Calculated properties

Formula & Space group & System & Functional & Remark & Result \\
\hline
ordered Mg$_{0.5}$Zn$_{0.5}$Se & P$\bar{4}$m2, no. 115 & Au$_{Zn}$ defect, an ordered alloy & DD-RSH-CAM & this method missed its lab check on levels & no-phonon line energy for electron trapping by the defect in charge state 0 2.42 eV; E$_{rel}$ (e⁻ capture at q = 0) 0.33 eV; average phonon energy ⟨ħω⟩ for electron trapping at a defect of charge 0 29 meV; lower bound on the electron–phonon coupling strength (Huang–Rhys S) for electron capture at defect charge 0 11.6; classical barrier for nonradiative electron capture in the 0 charge state 3.26 eV; emission peak energy for radiative electron capture in charge state 0 2.09 eV \\
amorphous In-Ga-Zn oxide (In:Ga:Zn = 2:3:1) & - & Zn atom (bonded to 4 O at 1.96 to 2.08 Å), defect-free, quenched sample 6 & r2SCAN with semicore states & such values missed their lab check; a learned potential made the glass & ⁶⁷Zn quadrupolar coupling constant C_Q -19.6 MHz \\
unsupported monolayer graphene & - & one impact of a neutral 5 eV Cl atom, incident along the normal, on a line that passes 1.10 Å from C at the top and 1.11 Å from C at the top, slab at 0 K & r2SCAN molecular dynamics & an atom too slow to escape was removed all the same; one trajectory, not a mean & total kinetic energy of the atoms remaining at the end of the 156 fs trajectory 2.95 eV; net potential energy gained by the end of the 156 fs simulation 1.69 eV; cumulative energy removed by heat-bath damping at the end of the run (t = 156 fs) 0.23 eV \\
Ru(acac)2(CO)2 adsorbed on Ru(0001) precovered with 12.6 Si per nm² & - & 1.59 nm² cell, acac: acetylacetonate & rev-vdW-DF2 & the surface itself rearranges; an adsorbed state may be short-lived; the layer has a lower arrangement that the search missed; the search may have missed a lower arrangement of the layer & net Bader charge of the adsorbate -1.49 e; adsorption-induced work function change -0.29 eV \\
Cu at the Ir(111)/α-quartz SiO$_{2}$(0001) coincidence interface with O-terminated SiO$_{2}$ & - & most stable interstitial site, one solute atom per 0.83 nm², matched at 13:4 surface cells, rotated by 13.9°, SiO2 strained by -0.4% and -0.4% & r2SCAN & not checked against measurements; an idealized interface, with no sites tried inside the SiO2; the partner has distorted; may depend strongly on the coverage & segregation energy ΔE$_{seg}$ from a bulk Ir substitutional site (negative if bound) -1.00 eV \\
bixbyite In$_{2}$O$_{3}$ exposing an adsorbate-free (111) plane & - & C atom (bonded to H, N and C; one of 2 alike) of intact adsorbed pyridine, coverage 0.56 per nm² & r2SCAN+rVV10 & - & r(C-H) 1.08 Å; r(C-N) 1.34 Å; r(C-C) 1.39 Å; height along the surface normal, measured from the adsorbate-free slab's topmost heavy atom 1.6 Å \\
zinc-blende ZnS(110), with one H2S for each top Zn, a third of them split into SH and H & - & Al atom (in C2H6Al; bonded to 2 C, and to 2 S of the surface) of the adsorbed product of the step S-H* + AlMe3 → S-AlMe2* + CH4, coverage 0.82 per nm² & r2SCAN ΔSCF on r2SCAN+rVV10 geometries & its lab check passed, but had no case like this; the surface is metastable, as it has a lower form; its calibration, in a metal, may not carry over; the product may have lower forms & E$_{B}$(Al 2p3/2) (adsorbate-free surface E$_{vac}$ = 0, calibrated to one experimental line) 77.91 eV \\
3C-SiC & F-43m & vacancy of Si next to interstitial H, in its lowest form at each charge & HSE06 & the spin is unsure; not checked against measurements & (0/−) acceptor level above the valence band 1.53 eV; pressure dependence of the (0/-1) level above E$_{V}$, d(E$_{T}$ − E$_{V}$)/dP -6 meV/GPa; pressure coefficient of the energy separation from the (0/-1) level up to the CBM 4 meV/GPa \\
ordered Sc$_{0.125}$Al$_{0.875}$N & Cm, no. 8 & Nb$_{Al}$ defect, an ordered alloy, on the 2a site with 4 N neighbours at a mean 1.91 Å & DD-RSH-CAM & a charge may not be stable & lowest stable charge state q -2 e \\
the reaction 9 Cu(P(CH3)3)(acac)(g) + 9 [Al(CH3)2Cl]2(g) → Cu9Al4(s) + 9 Al(acac)Cl2(g) + 5 Al(CH3)3(g) + 9 P(CH3)3(g) + 21 CH3(g) & - & acac: acetylacetonate & RPBE//rev-vdW-DF2 & this method missed its lab check, putting depositions too far uphill & reaction energy (electronic) 24.16 eV; Gibbs reaction energy at 200 °C, all gases at 1 bar each 4.35 eV; Gibbs reaction energy at 300 °C, all gases at 1 bar each 0.80 eV; Gibbs reaction energy at 400 °C, all gases at 1 bar each -2.70 eV \\
a-InGaZnO$_{4}$ & - & In atom (with a share of the trapped electrons; neighbours O at 2.23, 2.23, 2.25 and 2.41 Å; nearest metal In at 2.98 Å; 1.84 Å from the defect) at an O vacancy holding one H (charge -1; as H on metal; the missing O was bonded to 3 In; nearest metals In at 1.7 Å, In at 1.8 Å, In at 2.2 Å, Zn at 3.1 Å and In at 3.2 Å) & r2SCAN ΔSCF & not checked against measurements; a learned potential made the glass; it may ionize in a larger cell; metals trap two of the electrons, and in HSE06 such forms are almost never as stable as charge +1; without the cell's charged background, about 0.2 eV higher per unit of positive charge & In 3d chemical shift in binding energy, referenced to the average of all In sites in the defect-free film -0.55 eV \\
aqueous [Cu(H2PO2)(H2O)2] & - & distorted T-shaped, singlet, ligand bound by 1 O; ligand, in any protonation state: hypophosphite & ωB97M-V/SMD//B3LYP-D4 with no outer waters & - & IAO charge on Cu 0.73 e; IAO fragment charge of the H$_{2}$PO$_{2}$ ligand -0.78 e; mean IAO fragment charge per aquo ligand 0.03 e; highest IAO charge on any H atom 0.441 e \\
Ge–Si bond oxidation by aqueous H$_{2}$O$_{2}$/HCl in the Ge(OH)$_{3}$-SiH$_{3}$ cluster model of SiGe & - & 3 further explicit waters, etchant at 1 mol/L, its parts already together, multistep oxidation & ωB97M-V/SMD//B3LYP-D4 & this method missed its lab check & ΔG$_{RC}$ relative to isolated reactants (T = 25 °C) 9.3 kJ/mol; Gibbs energy of the first intermediate relative to the separated reactants (with the bond broken and nothing in its place, 25 °C) -31.7 kJ/mol; G(TS2) − G(separated reactants) at 25 °C (TS2: Si–O formation + 2 H transfers) 4.8 kJ/mol; ΔG(INT2) vs. separated reactants (bond broken, site left vacant, 25 °C) -21.7 kJ/mol; Gibbs free energy of INT3 relative to the free reactants at 25 °C (bond broken, nothing put in its place) -39.3 kJ/mol; Gibbs energy of the fourth transition state relative to the separated reactants (Ge-O forms, O-O breaks and 2 H transfers, 25 °C) 36.7 kJ/mol \\
Ce-doped polar orthorhombic HfO$_{2}$ (Pca2₁) with Ce on 6.25% of cation sites & - & (001) film at +1% biaxial strain, one quasi-random Hf30Ce2O64 cell, uniform polarization reversal with the polar and spacer layers swapping roles & r2SCAN+rVV10 & this method missed its lab check; probably an upper bound; real films switch at far lower fields & E$_{c}$,int from the path's maximum slope, forward direction 15.3 MV/cm; E$_{c}$,int from the path's maximum slope, backward direction 14.9 MV/cm \\
germanium (space group Fd-3m) with a substitutional cadmium concentration of 1.4×10²¹ atoms/cm³ (3.12 at.%) & - & periodic array of neutral dopants, at the undoped r2SCAN lattice, no spin-orbit coupling, conduction band edge taken at L & HSE06 on r2SCAN geometries & not checked against measurements & free-hole count per dopant 2 \\
defect-free fcc Cu & - & pulled normal to (771) at 0 K with the lateral lattice held and no shear, in its smallest cell, which allows no slip, tension positive & PBEsol & - & normal stress σ at a strain of 0% 0.1 GPa; normal stress σ at a strain of 3% 6.5 GPa; normal stress σ at a strain of 6% 11.5 GPa; normal stress σ at a strain of 9% 15.4 GPa; normal stress σ at a strain of 12% 18.1 GPa; normal stress σ at a strain of 15% 19.7 GPa \\
cubic BN (F-43m) with Se/(Se+N) = 3.12% (2.7×10²¹ cm⁻³) & - & periodic array of neutral dopants, at the undoped r2SCAN lattice, no spin-orbit coupling & HSE06 on r2SCAN geometries & not checked against measurements; the Fermi level is uncertain & Fermi level relative to the conduction band minimum 0.686 eV \\
an N vacancy with added F near the interface of Si3N4 on the polar faces of Al0.25Ga0.75N & - & 3.9 Å into the Al0.25Ga0.75N from interface 1, the metal face, (0001), of Al0.25Ga0.75N against Si3N4 & r2SCAN & one site in one model; a metastable level in HSE06; the same calculation in HSE06 missed its lab check & thermodynamic charge-state transition energy (+2/+1) from the valence band top of Al$_{0.25}$Ga$_{0.75}$N 2.24 eV; thermodynamic charge-state transition energy (+1/0) from the valence band top of Al$_{0.25}$Ga$_{0.75}$N 1.91 eV \\
hydroxylated hexagonal La$_{2}$O$_{3}$(0001) surface with 10.0 OH/nm² & - & band of the bend of OH bonded to three La (mixed with the bend of OH bonded to Hf and two La; the 2nd highest in wavenumber of 4 such; 2 modes per cell) at the reacting site before the step O-H* + O-HfCl3* → (O)2HfCl2* + HCl (earlier: HfCl4 binds at O-H and loses Cl as HCl), 1.2 nm² cell & rev-vdW-DF2 & not checked against measurements; one of several forms of this termination & IR band intensity per simulation cell (electric field along the surface normal) 21 km/mol \\
amorphous Ga-Zn-O with Ga:Zn = 1:2 & - & O atom (bonded to 1 Ga and 3 Zn; 2.81 Å from the defect) at an O vacancy holding one H (charge +1; as H on metal; the missing O was bonded to 4 Zn; nearest metals Zn at 1.7 Å, Zn at 2.0 Å, Zn at 2.2 Å, Zn at 2.7 Å and Zn at 3.2 Å) & HSE06 on r2SCAN geometries & such values missed their lab check; a learned potential made the glass & C_Q(¹⁷O) -3.43 MHz \\
protonolysis reaction WOF$_{4}$(g) + PH$_{3}$(g) → WO(PH$_{2}$)F$_{3}$(g) + HF(g) & - & - & ωB97M-V//ωB97X-D3(BJ) & this method missed its lab check on transition metals' reaction enthalpies & enthalpy of reaction at 298 K 104.7 kJ/mol; reaction Gibbs energy Δ$_{r}$G at 100 °C and 1 bar 103.4 kJ/mol; reaction Gibbs energy Δ$_{r}$G at 200 °C and 1 bar 102.6 kJ/mol; reaction Gibbs energy Δ$_{r}$G at 300 °C and 1 bar 101.7 kJ/mol; reaction Gibbs energy Δ$_{r}$G at 400 °C and 1 bar 100.6 kJ/mol \\
anatase TiO2 with 1 B for Ti and 1 Ta for Ti in 16 formula units & - & lowest arrangement found, stress-free, space group P1, the ideal anatase cell's axes a ≤ b & PBEsol & not checked against measurements & lattice constant a 3.783 Å; b lattice parameter 3.784 Å; c-axis length 9.523 Å; cell volume per formula unit 34.08 Å^3; largest deviation of α, β or γ from 90° 0.8 ° \\
Hf$_{0.5}$Zr$_{0.5}$O$_{2}$ in the antipolar Pbca structure, dual-substituted on the cation sublattice with 6.25% Sr and 12.5% Ta & - & stress-free, one quasi-random Hf13Zr13Ta4Sr2O64 cell & r2SCAN+rVV10 & not checked against measurements & pseudocubic short-axis length 5.026 Å; intermediate-length cell edge in the pseudocubic setting 5.081 Å; max(a$_{pc}$, b$_{pc}$, c$_{pc}$) 5.254 Å \\
Si(111)-2×2 with adatoms plus rest atoms, clean & - & surface Si atom (bonded to H and 3 Si; 1.1 Å below the adsorbate-free surface's top heavy atom) beside reacted H2S (split into SH (on Si) and H (on Si)), coverage 0.65 per nm² & HSE06 ΔSCF on r2SCAN+rVV10 geometries & its lab check passed, but had no case like this; the real surface's full reconstruction is left out; other products may be lower & E$_{B}$(Si 2p3/2) (adsorbate-free surface E$_{vac}$ = 0, calibrated to one experimental line) 104.32 eV; Si 2p3/2 core-level shift with respect to the substrate line 0.22 eV \\